Computed values

Compound	Symmetry	System	Theory	Remark	Result
initially unpassivated iridium (100) surface with iodine adsorbed to an areal density of 10.2 atoms/nm²	-	1.18 nm² cell	r2SCAN+rVV10	a rebuilt layer, which a real surface needn't reach; from a provisional projection	ICOHP_avg,before of retained Ir–Ir back bonds for surface Ir that ends up bonded to 1 added I -1.62 eV; ICOHP_avg,after of retained Ir–Ir back bonds for surface Ir coordinated by 1 added I -1.57 eV
polar orthorhombic (Pca21) ZrO2 with Sr on 3.12% of the cation sites, compensating vacancies on 1.56% of the O sites and uncompensated vacancies on 3.12% of the O sites	-	stress-free, one quasi-random Zr31SrO61 cell	r2SCAN+rVV10	not checked against measurements	a-axis lattice constant 5.279 Å; lattice constant b 5.064 Å; c-axis lattice constant 5.093 Å
MoOBr4 adsorbed on Si-terminated Mo5Si3(110)	-	-	detailed balance with unit sticking on optB88-vdW//rev-vdW-DF2	the same calculation in rev-vdW-DF2 missed its lab check on binding energies	common logarithm of the desorption rate coefficient k_des in s⁻¹ at 200 °C -20.8; common logarithm of the desorption rate coefficient k_des in s⁻¹ at 300 °C -14.0; common logarithm of the desorption rate coefficient k_des in s⁻¹ at 400 °C -9.2
hydroxylated (0001) slab of hexagonal La2O3 (OH coverage: 10.0 nm⁻²)	-	surface O atom (bonded to H and 2 La, and to Hf of the adsorbate; donating an H bond to O; 0.1 Å above the adsorbate-free surface's top heavy atom) beside the adsorbed product of the step O-H* + Hf(NEtMe)4 → O-Hf(NEtMe)3* + HNEtMe, coverage 0.83 per nm²	PBEsol ΔSCF on r2SCAN+rVV10 geometries	its lab check passed, but had no case like this; one of several forms of this termination; the surface is metastable, as it has a lower form; the substrate's O line converged slowly; the product may have lower forms; a little less sure, as it converged slowly	ΔBE(O 1s) vs. the substrate peak 2.34 eV
Si	Fd-3m	Zr on Si's site at the perfect screw dislocation, Burgers vector 1/2⟨110⟩, line along ⟨110⟩, core structure: glide set, reconstructed with a double period, one defect per 15.4 Å of line	HSE06 on r2SCAN geometries	not checked against measurements	ground-state charge of the core-segregated defect with EF at the middle of the band gap 0.00 e; most stable charge state in the bulk with the Fermi level at mid-gap 0.00 e
gas-phase silylation Ir(EtCp)(CO)2 + SiH4 → Ir(SiH3)(CO)2 + EtCpH	-	EtCpH: 1-ethylcyclopentadiene	transition-state theory with Eckart tunneling on r2SCAN-D4//ωB97X-D3(BJ)	not checked against measurements	log10(k∞/cm³ molecule⁻¹ s⁻¹) at 100 °C -29.5; log10(k∞/cm³ molecule⁻¹ s⁻¹) at 200 °C -26.2; log10(k∞/cm³ molecule⁻¹ s⁻¹) at 300 °C -24.0; log10(k∞/cm³ molecule⁻¹ s⁻¹) at 400 °C -22.4
(101) surface of α-cristobalite SiO2 with a single-silanol density of 4.9 nm⁻²	-	surface O atom (bonded to H and Si, and to V of the adsorbate; level with the adsorbate-free surface's top heavy atom) beside the adsorbed product of the step O-VO(OiPr)2* + H → O-VO(OiPr)(OCMe2)* + H2 (earlier: VO(OiPr)3 binds at O-H and loses OiPr as iPrOH), coverage 0.61 per nm²	PBEsol ΔSCF on r2SCAN+rVV10 geometries	its lab check passed, but had no case like this; the product may have lower forms	O 1s BE (vs. E_vac of the adsorbate-free surface, one-point calibration to experiment) 539.00 eV; ΔBE(O 1s) vs. the substrate peak 1.06 eV
aluminum on hafnium's site in a stack of monoclinic HfO2(010) sandwiched between Mo(110) electrodes	-	8.2 Å from the electrode's outer plane at interface 1, in the monoclinic HfO2, at a site bonded to 7 O, 9.4×10¹³ per cm²	DFT (r2SCAN)	one site in one model; not checked against measurements	E_f(EF = electrode Fermi level) vs. fcc Al and hcp Hf 2.27 eV
AbC AbC-stacked parallel bilayer of CdI2-structured ZnBr2 on ZrS2	-	sites lettered from the bottom, anions in capitals, strained to a common lattice	rev-vdW-DF2	not checked against measurements	potential step (top vacuum minus bottom vacuum) 95.4 mV; interlayer shear mode frequency in the rigid-layer approximation 16.7 cm-1; interlayer breathing mode frequency in the rigid-layer approximation 34.3 cm-1
cubic cobalt silicide CoSi2	Fm-3m	H at an interstitial site, under 1 bar of H2, if no compound forms	PBEsol on rescaled r2SCAN geometries	not checked against measurements	log₁₀ solubility of H (H/host atomic ratio) at 100 °C -12.5; log₁₀ solubility of H (H/host atomic ratio) at 400 °C -8.3; log₁₀ solubility of H (H/host atomic ratio) at 800 °C -6.3
trigonal tantalum nitride Ta2N	P-31m	Ga diffusion by exchange with a vacancy, on Ta's site, paired with a vacancy of Ta	PBEsol on r2SCAN geometries	the same calculation in r2SCAN missed its lab check	activation energy for diffusion with a frozen-in vacancy concentration 3.28 eV
intermediate of the gas-phase ligand exchange Ru(CH2CHCH2)2(cod) + AlCl3 → Ru(CH2CHCH2)(cod)Cl + Al(CH2CHCH2)Cl2	-	singlet, with both the old and the new bonds; cod: 1,5-cyclooctadiene	ωB97X-D3(BJ)	-	relative entropy at 298 K and 1 bar (vs. separated reactants) -172.8 J/(mol K); sum of Hirshfeld atomic charges Σq over the fragment from reactant 1 0.29 e